Computed values

According to DFT-r2SCAN, NbWIrPt (space group Pmmm, No. 47) has a ratio of absorption cross-section to particle volume for a small sphere suspended in water at wavelengths of 400 to 700 nm of 8.8 μm²/μm³ and a ratio of absorption cross-section to particle volume for a small sphere suspended in water at wavelengths of 700 to 1350 nm of 4.7 μm²/μm³.
At the DFT-r2SCAN level, LaNiRhSi$_{2}$ (space group I$\bar{4}$m2, No. 119) shows a ratio of absorption cross-section to particle volume for a small sphere suspended in water at wavelengths of 400 to 700 nm of 19 μm²/μm³ and a ratio of absorption cross-section to particle volume for a small sphere suspended in water at wavelengths of 700 to 1350 nm of 8.1 μm²/μm³.
At the DFT-r2SCAN level, KNi$_{2}$In$_{9}$ (space group P6/mmm, No. 191) shows a ratio of absorption cross-section to particle volume for a small sphere suspended in water at wavelengths of 400 to 700 nm of 12 μm²/μm³ and a ratio of absorption cross-section to particle volume for a small sphere suspended in water at wavelengths of 700 to 1350 nm of 3.0 μm²/μm³.
At the DFT-r2SCAN level, Sc6CuIn2 (space group P-62m) shows a ratio of absorption cross-section to particle volume for a small sphere suspended in water at wavelengths of 400 to 700 nm of 22 μm²/μm³ and a ratio of absorption cross-section to particle volume for a small sphere suspended in water at wavelengths of 700 to 1350 nm of 5.9 μm²/μm³.